First-principles data

## TaNb$_{2}$P$_{3}$ (space group C2, monoclinic)
BLYP results
mean atomic volume: 17 A^3/atom

## smithsonite (ZnCO3) (space group R-3c)
r2SCAN meta-GGA results
ε$_{s}$: 10
measured: static permittivity = 9.5 (smithsonite)